Relaxed structures from a DFT study of the reaction Si (adatom) + Ga (top layer) → Si (top layer) + Ga (adatom) (incorporation of an adatom) on clean GaSb(110)

They can include metastable forms and reference structures, such as a clean host or a free molecule. Learned potentials proposed many of the starting structures, and made any amorphous part.

A slab (Ga30H12Sb30Si), relaxed in r2SCAN+rVV10 with the first 24 atoms held:
73
Lattice="12.9505 0 0 0 12.2098 0 0 0 25" pbc="T T F"
H 2.158 3.586 6
H 6.475 3.586 6
H 10.792 3.586 6
H 2.158 9.691 6
H 6.475 9.691 6
H 10.792 9.691 6
H 0 0.906 6.123
H 4.317 0.906 6.123
H 8.634 0.906 6.123
H 0 7.011 6.123
H 4.317 7.011 6.123
H 8.634 7.011 6.123
Ga 0 0 7.404
Ga 4.317 0 7.404
Ga 8.634 0 7.404
Sb 2.158 4.579 7.404
Sb 6.475 4.579 7.404
Sb 10.792 4.579 7.404
Ga 0 6.105 7.404
Ga 4.317 6.105 7.404
Ga 8.634 6.105 7.404
Sb 2.158 10.684 7.404
Sb 6.475 10.684 7.404
Sb 10.792 10.684 7.404
Ga 2.154 2.953 9.49
Ga 6.487 2.969 9.521
Ga 10.784 2.975 9.53
Ga 2.156 9.075 9.51
Ga 6.489 9.077 9.518
Ga 10.78 9.087 9.525
Sb 4.326 1.449 9.57
Sb 8.634 1.433 9.592
Sb 12.939 1.445 9.575
Sb 8.637 7.54 9.583
Sb 4.322 7.559 9.571
Sb 12.941 7.558 9.575
Sb 2.15 4.475 11.643
Sb 6.487 4.462 11.722
Sb 10.792 4.461 11.739
Ga 4.328 5.969 11.658
Ga 8.639 6.003 11.72
Ga 12.938 6 11.691
Sb 2.16 10.621 11.67
Sb 6.488 10.566 11.723
Sb 10.772 10.587 11.727
Ga 4.351 12.115 11.694
Ga 12.923 12.124 11.713
Ga 8.622 12.157 11.775
Sb 4.342 1.457 13.842
Ga 2.167 2.965 13.805
Sb 0.013 7.514 13.842
Sb 4.293 7.482 13.801
Ga 2.159 9.072 13.809
Sb 8.618 1.538 13.939
Sb 12.939 1.46 13.869
Sb 8.637 7.556 13.865
Ga 6.448 9.056 13.931
Ga 10.816 9.074 13.927
Ga 6.436 3.105 14.031
Ga 10.811 3.073 14.037
Ga 4.378 11.642 15.499
Ga 12.922 11.628 15.512
Ga 8.639 11.665 15.525
Ga 8.607 5.626 15.645
Ga 0.134 5.779 15.855
Si 4.137 6.029 15.952
Sb 2.287 4.199 16.111
Sb 2.185 10.341 16.185
Sb 6.289 4.5 16.342
Sb 6.496 10.334 16.284
Sb 10.783 10.343 16.287
Sb 10.841 4.383 16.376
Ga 2.104 7.293 16.907

A slab (Ga30H12Sb30Si), relaxed in r2SCAN+rVV10 with the first 24 atoms held:
73
Lattice="12.9505 0 0 0 12.2098 0 0 0 25" pbc="T T F"
H 2.158 3.586 6
H 6.475 3.586 6
H 10.792 3.586 6
H 2.158 9.691 6
H 6.475 9.691 6
H 10.792 9.691 6
H 0 0.906 6.123
H 4.317 0.906 6.123
H 8.634 0.906 6.123
H 0 7.011 6.123
H 4.317 7.011 6.123
H 8.634 7.011 6.123
Ga 0 0 7.404
Ga 4.317 0 7.404
Ga 8.634 0 7.404
Sb 2.158 4.579 7.404
Sb 6.475 4.579 7.404
Sb 10.792 4.579 7.404
Ga 0 6.105 7.404
Ga 4.317 6.105 7.404
Ga 8.634 6.105 7.404
Sb 2.158 10.684 7.404
Sb 6.475 10.684 7.404
Sb 10.792 10.684 7.404
Ga 2.149 2.965 9.512
Ga 6.485 2.965 9.512
Ga 10.792 2.974 9.522
Ga 2.157 9.074 9.511
Ga 6.477 9.073 9.511
Ga 10.792 9.089 9.529
Sb 8.639 1.443 9.579
Sb 12.946 1.443 9.579
Sb 4.317 1.454 9.571
Sb 4.317 7.551 9.566
Sb 8.64 7.55 9.581
Sb 12.944 7.55 9.581
Ga 4.317 5.953 11.644
Sb 2.144 4.459 11.7
Sb 6.49 4.459 11.7
Sb 10.792 4.452 11.729
Ga 8.641 6 11.709
Ga 12.943 6 11.709
Sb 2.164 10.598 11.688
Sb 6.47 10.598 11.688
Sb 10.792 10.611 11.72
Ga 0.011 12.139 11.732
Ga 4.317 12.141 11.712
Ga 8.623 12.139 11.732
Sb 4.317 7.477 13.766
Sb 0.004 7.566 13.846
Sb 8.63 7.566 13.846
Ga 6.435 9.06 13.85
Sb 0.045 1.468 13.907
Sb 4.317 1.504 13.861
Sb 8.589 1.468 13.906
Ga 2.199 9.06 13.85
Ga 10.792 9.095 13.909
Ga 10.792 2.963 13.964
Ga 2.181 3.088 13.994
Ga 6.452 3.088 13.994
Ga 8.647 11.616 15.533
Ga 12.938 11.615 15.533
Ga 4.317 11.684 15.5
Ga 0.031 5.59 15.568
Ga 8.603 5.591 15.567
Si 4.317 6.215 16.021
Sb 2.206 10.313 16.22
Sb 6.428 10.314 16.22
Sb 10.792 4.29 16.282
Sb 2.318 4.48 16.27
Sb 6.316 4.48 16.27
Sb 10.792 10.315 16.3
Ga 4.317 8.321 17.712

A slab (Ga30H12Sb30Si), relaxed in r2SCAN+rVV10 with the first 24 atoms held:
73
Lattice="12.9505 0 0 0 12.2098 0 0 0 25" pbc="T T F"
H 2.158 3.586 6
H 6.475 3.586 6
H 10.792 3.586 6
H 2.158 9.691 6
H 6.475 9.691 6
H 10.792 9.691 6
H 0 0.906 6.123
H 4.317 0.906 6.123
H 8.634 0.906 6.123
H 0 7.011 6.123
H 4.317 7.011 6.123
H 8.634 7.011 6.123
Ga 0 0 7.404
Ga 4.317 0 7.404
Ga 8.634 0 7.404
Sb 2.158 4.579 7.404
Sb 6.475 4.579 7.404
Sb 10.792 4.579 7.404
Ga 0 6.105 7.404
Ga 4.317 6.105 7.404
Ga 8.634 6.105 7.404
Sb 2.158 10.684 7.404
Sb 6.475 10.684 7.404
Sb 10.792 10.684 7.404
Ga 2.147 2.969 9.521
Ga 6.479 2.953 9.49
Ga 10.8 2.975 9.531
Ga 2.145 9.076 9.518
Ga 6.478 9.075 9.51
Ga 10.803 9.087 9.525
Sb -0.001 1.433 9.592
Sb 4.308 1.449 9.57
Sb 8.644 1.444 9.575
Sb 12.947 7.541 9.582
Sb 4.311 7.558 9.571
Sb 8.643 7.558 9.575
Sb 6.483 4.476 11.644
Sb 2.146 4.462 11.721
Sb 10.792 4.462 11.739
Ga 4.305 5.97 11.66
Ga 8.645 6 11.692
Ga 12.944 6.003 11.719
Sb 2.145 10.566 11.722
Sb 6.473 10.62 11.671
Sb 10.812 10.587 11.727
Ga 4.283 12.114 11.694
Ga 8.661 12.123 11.714
Ga 0.011 12.156 11.773
Sb 4.291 1.458 13.839
Ga 6.466 2.967 13.805
Sb 4.34 7.482 13.804
Sb 8.621 7.514 13.844
Ga 6.474 9.072 13.813
Sb 0.017 1.538 13.936
Sb 8.644 1.461 13.869
Sb 12.948 7.556 13.865
Ga 2.186 9.056 13.93
Ga 10.769 9.074 13.928
Ga 2.198 3.105 14.028
Ga 10.775 3.071 14.035
Ga 4.256 11.645 15.497
Ga 8.662 11.63 15.512
Ga 12.946 11.666 15.524
Ga 0.028 5.625 15.644
Ga 8.503 5.767 15.847
Si 4.494 6.033 15.958
Sb 6.345 4.2 16.111
Sb 6.449 10.344 16.187
Sb 2.347 4.498 16.339
Sb 2.138 10.335 16.283
Sb 10.802 10.345 16.287
Sb 10.748 4.377 16.377
Ga 6.53 7.293 16.912

A slab (Ga30H12Sb30Si), relaxed in r2SCAN+rVV10 with the first 24 atoms held:
73
Lattice="12.9505 0 0 0 12.2098 0 0 0 25" pbc="T T F"
H 2.158 3.586 6
H 6.475 3.586 6
H 10.792 3.586 6
H 2.158 9.691 6
H 6.475 9.691 6
H 10.792 9.691 6
H 0 0.906 6.123
H 4.317 0.906 6.123
H 8.634 0.906 6.123
H 0 7.011 6.123
H 4.317 7.011 6.123
H 8.634 7.011 6.123
Ga 0 0 7.404
Ga 4.317 0 7.404
Ga 8.634 0 7.404
Sb 2.158 4.579 7.404
Sb 6.475 4.579 7.404
Sb 10.792 4.579 7.404
Ga 0 6.105 7.404
Ga 4.317 6.105 7.404
Ga 8.634 6.105 7.404
Sb 2.158 10.684 7.404
Sb 6.475 10.684 7.404
Sb 10.792 10.684 7.404
Ga 2.156 2.967 9.511
Ga 6.478 2.968 9.511
Ga 10.792 2.973 9.521
Ga 2.156 9.076 9.517
Ga 6.477 9.076 9.517
Ga 10.792 9.082 9.523
Sb 4.317 1.446 9.575
Sb 8.635 1.445 9.577
Sb 12.949 1.445 9.577
Sb 4.317 7.553 9.57
Sb 8.636 7.551 9.578
Sb 12.948 7.551 9.578
Sb 2.153 4.474 11.694
Sb 6.48 4.474 11.694
Sb 10.792 4.476 11.715
Ga 4.317 5.986 11.675
Ga 8.636 6.012 11.712
Ga 12.948 6.013 11.712
Sb 2.155 10.58 11.707
Sb 6.479 10.581 11.708
Sb 10.792 10.594 11.712
Ga 0.003 12.126 11.717
Ga 4.317 12.106 11.698
Ga 8.631 12.127 11.717
Sb 4.317 7.539 13.796
Sb 4.316 1.435 13.852
Sb 0.012 1.472 13.871
Sb 8.621 1.471 13.871
Ga 2.187 3.002 13.91
Ga 6.446 3 13.91
Ga 10.791 2.999 13.938
Sb 0.001 7.574 13.856
Sb 8.632 7.573 13.857
Ga 2.173 9.101 13.929
Ga 6.46 9.102 13.93
Ga 10.791 9.112 13.93
Ga 0.006 11.66 15.529
Ga 4.317 11.651 15.543
Ga 8.628 11.66 15.531
Ga 0.017 5.6 15.577
Ga 8.618 5.601 15.577
Si 4.317 6.105 15.918
Sb 2.301 4.393 16.168
Sb 6.333 4.392 16.166
Sb 10.792 4.274 16.292
Sb 2.159 10.356 16.289
Sb 6.474 10.355 16.29
Sb 10.792 10.379 16.284
Ga 4.322 5.52 18.376

A slab (Ga30H12Sb30Si), relaxed in r2SCAN+rVV10 with the first 24 atoms held:
73
Lattice="12.9505 0 0 0 12.2098 0 0 0 25" pbc="T T F"
H 2.158 3.586 6
H 6.475 3.586 6
H 10.792 3.586 6
H 2.158 9.691 6
H 6.475 9.691 6
H 10.792 9.691 6
H 0 0.906 6.123
H 4.317 0.906 6.123
H 8.634 0.906 6.123
H 0 7.011 6.123
H 4.317 7.011 6.123
H 8.634 7.011 6.123
Ga 0 0 7.404
Ga 4.317 0 7.404
Ga 8.634 0 7.404
Sb 2.158 4.579 7.404
Sb 6.475 4.579 7.404
Sb 10.792 4.579 7.404
Ga 0 6.105 7.404
Ga 4.317 6.105 7.404
Ga 8.634 6.105 7.404
Sb 2.158 10.684 7.404
Sb 6.475 10.684 7.404
Sb 10.792 10.684 7.404
Ga 2.149 2.958 9.497
Ga 6.485 2.958 9.497
Ga 10.792 2.981 9.532
Ga 2.149 9.071 9.514
Ga 6.484 9.071 9.514
Ga 10.792 9.094 9.529
Sb 4.317 1.439 9.57
Sb 8.644 1.431 9.59
Sb 12.94 1.432 9.59
Sb 4.317 7.564 9.57
Sb 8.646 7.557 9.58
Sb 12.938 7.557 9.58
Sb 2.156 4.524 11.628
Sb 6.477 4.524 11.628
Ga 4.316 12.014 11.629
Sb 10.792 4.503 11.724
Ga 0 6.042 11.732
Ga 4.317 6.05 11.712
Ga 8.633 6.042 11.732
Sb 2.134 10.538 11.727
Sb 6.499 10.538 11.727
Ga 8.639 12.101 11.732
Ga 12.945 12.101 11.732
Sb 10.792 10.538 11.763
Sb 4.316 1.433 13.693
Ga 2.204 3.029 13.788
Ga 6.428 3.03 13.788
Sb 0.032 1.483 13.858
Sb 8.601 1.483 13.858
Ga 10.791 2.97 13.901
Sb 0.059 7.526 13.946
Sb 4.316 7.511 13.91
Sb 8.573 7.526 13.946
Ga 10.792 9.024 14
Ga 2.22 9.139 14.016
Ga 6.412 9.139 14.015
Ga 0.011 11.686 15.539
Ga 8.622 11.686 15.539
Ga 8.638 5.477 15.631
Ga 12.944 5.478 15.631
Ga 4.316 12.02 15.794
Sb 2.44 4.416 16.055
Sb 6.192 4.416 16.056
Si 4.315 6.291 16.234
Sb 10.791 4.122 16.335
Sb 10.792 10.407 16.285
Sb 2.202 10.496 16.328
Sb 6.431 10.496 16.328
Ga 4.316 2.287 16.797

A slab (Ga30H12Sb30Si), relaxed in r2SCAN+rVV10 with the first 24 atoms held:
73
Lattice="12.9505 0 0 0 12.2098 0 0 0 25" pbc="T T F"
H 2.158 3.586 6
H 6.475 3.586 6
H 10.792 3.586 6
H 2.158 9.691 6
H 6.475 9.691 6
H 10.792 9.691 6
H 0 0.906 6.123
H 4.317 0.906 6.123
H 8.634 0.906 6.123
H 0 7.011 6.123
H 4.317 7.011 6.123
H 8.634 7.011 6.123
Ga 0 0 7.404
Ga 4.317 0 7.404
Ga 8.634 0 7.404
Sb 2.158 4.579 7.404
Sb 6.475 4.579 7.404
Sb 10.792 4.579 7.404
Ga 0 6.105 7.404
Ga 4.317 6.105 7.404
Ga 8.634 6.105 7.404
Sb 2.158 10.684 7.404
Sb 6.475 10.684 7.404
Sb 10.792 10.684 7.404
Ga 2.153 2.981 9.523
Ga 6.466 2.96 9.507
Ga 10.804 2.965 9.518
Ga 2.163 9.086 9.524
Ga 6.465 9.071 9.51
Ga 10.8 9.075 9.515
Sb 0.01 1.44 9.583
Sb 4.305 1.447 9.578
Sb 8.634 1.453 9.567
Sb 0.01 7.548 9.585
Sb 4.307 7.545 9.583
Sb 8.635 7.552 9.571
Ga 8.628 5.915 11.628
Sb 2.156 4.435 11.74
Sb 6.438 4.451 11.695
Sb 10.827 4.456 11.716
Ga 0.02 6.008 11.721
Ga 4.298 5.996 11.708
Sb 2.166 10.583 11.729
Sb 6.465 10.606 11.68
Sb 10.796 10.621 11.679
Ga 0.016 12.136 11.739
Ga 4.311 12.14 11.729
Ga 8.625 12.145 11.711
Sb 8.619 7.52 13.727
Sb 8.603 1.582 13.811
Ga 6.426 9.029 13.81
Ga 10.771 9.062 13.818
Sb 0 1.442 13.931
Sb 4.344 1.466 13.907
Sb 4.321 7.419 13.911
Sb 0.002 7.552 13.874
Ga 2.215 9.022 13.894
Ga 2.173 3.037 14.045
Ga 10.81 3.045 13.992
Ga 6.443 3.146 14.026
Ga 8.627 11.774 15.411
Ga 0.052 11.564 15.536
Ga 4.225 11.61 15.538
Ga 0.067 5.571 15.609
Ga 8.582 5.741 15.722
Sb 6.551 10.386 16.159
Sb 10.673 10.359 16.187
Sb 2.342 4.448 16.288
Sb 10.78 4.36 16.321
Sb 6.302 4.511 16.296
Si 4.301 6.266 16.262
Sb 2.159 10.21 16.323
Ga 8.507 8.246 16.78

A slab (Ga30H12Sb30Si), relaxed in r2SCAN+rVV10 with the first 24 atoms held:
73
Lattice="12.9505 0 0 0 12.2098 0 0 0 25" pbc="T T F"
H 2.158 3.586 6
H 6.475 3.586 6
H 10.792 3.586 6
H 2.158 9.691 6
H 6.475 9.691 6
H 10.792 9.691 6
H 0 0.906 6.123
H 4.317 0.906 6.123
H 8.634 0.906 6.123
H 0 7.011 6.123
H 4.317 7.011 6.123
H 8.634 7.011 6.123
Ga 0 0 7.404
Ga 4.317 0 7.404
Ga 8.634 0 7.404
Sb 2.158 4.579 7.404
Sb 6.475 4.579 7.404
Sb 10.792 4.579 7.404
Ga 0 6.105 7.404
Ga 4.317 6.105 7.404
Ga 8.634 6.105 7.404
Sb 2.158 10.684 7.404
Sb 6.475 10.684 7.404
Sb 10.792 10.684 7.404
Ga 2.15 2.967 9.511
Ga 6.479 2.952 9.493
Ga 10.796 2.969 9.521
Ga 2.158 9.084 9.522
Ga 6.471 9.075 9.513
Ga 10.797 9.088 9.525
Sb 0 1.439 9.575
Sb 4.314 1.444 9.583
Sb 8.637 1.437 9.587
Sb -0.001 7.55 9.585
Sb 4.311 7.556 9.571
Sb 8.64 7.561 9.57
Sb 6.475 4.533 11.614
Sb 2.149 4.46 11.695
Sb 10.8 4.464 11.717
Ga 0.004 6.012 11.724
Ga 4.279 6.01 11.691
Ga 8.666 6.02 11.696
Sb 6.469 10.547 11.719
Sb 2.159 10.58 11.724
Sb 10.802 10.596 11.721
Ga 0.012 12.132 11.722
Ga 4.329 12.1 11.712
Ga 8.614 12.096 11.721
Ga 6.456 3.149 13.837
Sb 8.641 7.569 13.836
Sb 0.032 1.485 13.865
Sb 4.315 1.5 13.859
Sb 8.597 1.486 13.872
Sb 4.283 7.432 13.883
Sb 0.011 7.554 13.879
Ga 6.405 9.004 13.899
Ga 2.2 9.067 13.925
Ga 10.807 9.095 13.925
Ga 10.8 2.994 13.953
Ga 2.164 3.099 13.989
Ga 8.69 5.584 15.535
Ga 4.326 11.639 15.514
Ga 8.618 11.612 15.501
Ga 0.012 11.67 15.514
Ga 0.071 5.561 15.593
Sb 6.32 4.578 16.131
Si 4.263 6.288 16.238
Sb 6.465 10.275 16.231
Ga 6.4 1.678 16.348
Sb 10.822 4.261 16.304
Sb 2.343 4.428 16.274
Sb 2.161 10.368 16.272
Sb 10.803 10.382 16.272

A slab (Ga30H12Sb30Si), relaxed in r2SCAN+rVV10 with the first 24 atoms held:
73
Lattice="12.9505 0 0 0 12.2098 0 0 0 25" pbc="T T F"
H 2.158 3.586 6
H 6.475 3.586 6
H 10.792 3.586 6
H 2.158 9.691 6
H 6.475 9.691 6
H 10.792 9.691 6
H 0 0.906 6.123
H 4.317 0.906 6.123
H 8.634 0.906 6.123
H 0 7.011 6.123
H 4.317 7.011 6.123
H 8.634 7.011 6.123
Ga 0 0 7.404
Ga 4.317 0 7.404
Ga 8.634 0 7.404
Sb 2.158 4.579 7.404
Sb 6.475 4.579 7.404
Sb 10.792 4.579 7.404
Ga 0 6.105 7.404
Ga 4.317 6.105 7.404
Ga 8.634 6.105 7.404
Sb 2.158 10.684 7.404
Sb 6.475 10.684 7.404
Sb 10.792 10.684 7.404
Ga 2.163 2.966 9.51
Ga 6.479 2.98 9.52
Ga 10.787 2.965 9.516
Ga 2.176 9.072 9.515
Ga 6.468 9.087 9.524
Ga 10.776 9.071 9.514
Sb 0.001 1.439 9.569
Sb 4.327 1.441 9.583
Sb 8.624 1.436 9.586
Sb 4.324 7.547 9.583
Sb -0.001 7.57 9.565
Sb 8.621 7.554 9.577
Ga 0.006 12.001 11.618
Sb 2.164 4.52 11.659
Sb 6.479 4.498 11.7
Sb 10.792 4.516 11.675
Ga 4.327 6.034 11.735
Ga 8.632 6.039 11.726
Ga 0.003 6.051 11.705
Sb 2.201 10.542 11.727
Sb 10.75 10.56 11.716
Ga 4.331 12.113 11.721
Ga 8.601 12.107 11.727
Sb 6.464 10.527 11.76
Sb 0.003 1.43 13.678
Sb 4.315 1.487 13.85
Ga 2.134 3.01 13.825
Ga 10.801 2.965 13.82
Sb 0.022 7.668 13.829
Sb 8.602 1.481 13.857
Ga 6.457 3.059 13.929
Sb 8.67 7.526 13.933
Sb 4.302 7.394 13.995
Ga 6.434 9.003 13.994
Ga 2.259 9.122 14.006
Ga 10.787 9.17 14.001
Ga 12.935 5.666 15.464
Ga 4.335 11.699 15.54
Ga 8.627 11.689 15.539
Ga 8.518 5.471 15.6
Ga 0.018 11.937 15.701
Sb 2.14 4.347 16.141
Sb 10.874 4.242 16.191
Sb 6.29 4.283 16.285
Si 4.31 6.095 16.329
Sb 6.477 10.382 16.286
Sb 2.154 10.487 16.321
Sb 10.826 10.504 16.325
Ga 0.225 2.226 16.759
